First-principles data

## Pt$_5$S$_8$Se$_2$ (#164), Br$_{Se}$, 1/6 substitution
rev-vdW-DF2 results
remark: doubtful: it includes the strain energy of another functional's geometry
substitution energy: 0.36 eV